First-principles data

| Crystal | Symmetry | Case | Functional | Remark | Result |
|---|---|---|---|---|---|
| an O vacancy holding one H in amorphous InGaZnO4 | - | mean over 3 sites with 1 Ga + 2 Zn around the site | HSE06 | a learned potential made the glass; not checked against measurements; in r2SCAN it would probably ionise first at some sites | easiest single-hop barrier for conversion of metal-bound hydrogen to hydroxyl, charge state +1 1.23 eV |
| H-loss channel forming W(O)H⁻ in DEA to gaseous W(O)H2 | - | - | ωB97M-V//ωB97X-D3(BJ) | not checked against measurements | thermochemical threshold at 0 K 1.87 eV |
| a-Si3N4 with 4.3 NH2/nm² and 4.3 NH/nm² | - | F atom (in F5Mo; bonded to Mo; F-Mo 1.88 Å; one of 4 alike) of reacted MoF6 (split into F5Mo (on N) and F (on Si)), surface coverage 0.86 nm⁻² | HSE06 ΔSCF on r2SCAN+rVV10 geometries | not checked against measurements; one small patch, and a learned potential made the glass; the surface is metastable, as it has a lower form; other products may be lower | F 1s core-level shift with respect to Mo-bound F in gaseous MoF6 -4.45 eV |
| Ge(100)-(2×1), with one H on each dimer atom | - | band of the bend of GeH bonded to three Ge (8 modes per cell) at the reacting site after the step Ge-H* + Hf(NEtMe)4 → Ge-Hf(NEtMe)3* + HNEtMe, 1.3 nm² cell | r2SCAN+rVV10 | not checked against measurements; this method's intensities are noisy on Si and Ge, and weak ones by twofold or more; the product may have lower forms | integrated IR absorption intensity per cell, polarised along the surface normal 1.3 km/mol |
| borophosphosilicate glass (Si28B6P4O75, B:P:Si = 3:2:14) | - | one NO molecule, guest in the most stable position of one cell, its centre 3.1 Å from the nearest atom of the empty glass, nearest guest–host pair N–O at 2.92 Å | rev-vdW-DF2 on r2SCAN+rVV10 geometries | not checked against measurements; the glass is a bond-switching model; the search can miss sites where the gas takes an electron or reacts | solution energy (relative to the free gas, negative if bound) -0.34 eV |
| bare (110) face of tungsten | - | methoxo(methyl)bis(methylcyclopentadienyl)hafnium adsorbed on a full inhibitor layer of butanal (bound by butanal → C4H7O* + ½ H2; 4.0 per nm²), less one molecule per cell,, 1.48 nm² periodic slab, gas held at 10 Pa | transition-state theory on r2SCAN+rVV10 | not checked against measurements; with estimated vibrations | log10 of the equilibrium site occupancy (fraction of sites) by the intact molecule at 250 °C, neglecting reactions -5.0 |
| gas-phase reaction SiH(NMe2)3 + HF → SiHF(NMe2)2 + HNMe2 | - | - | transition-state theory on ωB97M(2)//PBE0-D3(BJ) | not checked against measurements; the barrier from the reactants' complex may be much higher | common logarithm of the pseudo-unimolecular rate constant in s⁻¹ at 200 °C with the co-reactant at 100 Pa 1.7; common logarithm of the pseudo-unimolecular rate constant in s⁻¹ at 300 °C with the co-reactant at 100 Pa 1.8; common logarithm of the pseudo-unimolecular rate constant in s⁻¹ at 400 °C with the co-reactant at 100 Pa 1.8 |
| WCl5 adsorption on AlN(0001) covered by NH2 on 0.75 and NH3 on 0.25 of the top Al atoms | - | molecular adsorption, coverage 1.00 nm⁻² | r2SCAN+rVV10 | the slab has an unscreened polarization field; a bond of the surface opens | slab deformation energy 3.20 eV; ΔE_def of the adsorbate 1.93 eV; adsorbate-slab interaction energy, excluding deformation energies -6.07 eV; Ec^nl contribution to E_ads -0.58 eV; change in vibrational zero-point energy (ZPE) due to adsorption 0.03 eV; maximum adsorbate vibrational wavenumber (harmonic approximation) 360 cm-1 |
| indium- and yttrium-codoped wurtzite AlN, with 4.17% and 4.17% of cation sites occupied, respectively | - | zero stress, one Al44In2Y2N48 special quasirandom structure (SQS), single-domain | HSE06 | the same calculation in r2SCAN+rVV10 missed its lab check | piezoelectric tensor component d33 6.2 pm/V; piezoelectric tensor component d31 -2.6 pm/V; piezoelectric tensor component d15 -3.1 pm/V; effective piezoelectric coefficient d33,f of a clamped film along c 4.55 pm/V |
| As in place of one Co atom 3.0 Å below the Co/Si-terminated CoSi(100) surface | - | - | BEEF-vdW on rescaled rev-vdW-DF2 geometries | the same calculation in rev-vdW-DF2 missed its lab check on pure metals; metastable, as a structure with a displaced host atom lies over 1 eV lower | segregation energy relative to the equivalent site 4.3 Å below the surface (negative if this site is favored) -0.76 eV |
| CF3⁺ + SiCl + 2e⁻ fragmentation channel of gas-phase Si(CF3)Cl under electron impact | - | - | PBE0-D3(BJ)//ωB97X-D3(BJ) | not checked against measurements | thermochemical threshold at 0 K 11.82 eV |
| SiC | No. 216 | recoil event initiated on the carbon sublattice, E_recoil = 29.7 eV, single run, T = 0 K, N = 184 atoms, CN = 4 (Si), PKA direction [-0.08 -1 -0.75], 33° off the PKA→Si bond vector, impact parameter b = 0.5 Å to C 3.0 Å ahead | HSE06 on r2SCAN geometries | not checked against measurements | highest potential energy of any trajectory frame, referenced to the ideal crystal 24.48 eV |
| (0001) surface of ruthenium with every fcc hollow occupied by one hydrogen atom | - | N atom (bonded to C and N, and to Ru of the surface) of intact adsorbed 1,2,4-triazole, surface coverage 0.99 nm⁻² | RPBE ΔSCF on r2SCAN+rVV10 geometries | not checked against measurements | core-level N 1s binding-energy shift (relative to N bonded to C and N in gaseous triazole, after adding the adsorbate-free surface's work function) -1.02 eV |
| the aqueous cleavage of the Si-O bond of Si(OH)2F-OSiH3 (a cluster model of SiO2) by acid hydrolysis with H3O⁺ | - | 4 further explicit waters, etchant at 1 mol/L, associative path | r2SCAN-D4/SMD//B3LYP-D4 | this method missed its lab check; in ωB97M-V/SMD it lies below a neighboring minimum, so is no barrier from that side; probably too high, as the hydronium must stay beside the bond | free energy of the hydrogen-transfer transition state TS2 with respect to the isolated reactants at 25 °C 48.7 kJ mol⁻¹ |
| hydroxylated (101) face of α-cristobalite (SiO2) bearing 4.9 Q³ silanols per nm² | - | etch step (*O)2SiF2 + FNO(g) → (*O)SiF3 + *ONO (FNO breaking the Si-O back bond; once the site has reacted with 1 HF), simulation cell of 1.63 nm² | transition-state theory on r2SCAN+rVV10 | this method missed its lab check on barriers; a lower path may exist | log base 10 of the number of barrier crossings per second per open site from the gas at 25 °C and 1 Torr -1.1; log base 10 of the number of barrier crossings per second per open site from the gas at 250 °C and 1 Torr -0.1; log base 10 of the number of barrier crossings per second per open site from the gas at 600 °C and 1 Torr 0.6; log10(k/s⁻¹) for barrier crossing from the adsorbed state at 25 °C 1.5; log10(k/s⁻¹) for barrier crossing from the adsorbed state at 250 °C 5.8; log10(k/s⁻¹) for barrier crossing from the adsorbed state at 600 °C 8.0 |
| gaseous 4-methylamino-3-penten-2-one (Hacnac) | - | C atom (bonded to 3 H and N), molecule in vacuo | HSE06 ΔSCF on r2SCAN+rVV10 geometries | - | C 1s CEBE (vs. vacuum, calibrated to one measured line) 291.98 eV; C 1s core-level shift with respect to C bound to 4 H atoms in gaseous CH4 1.14 eV |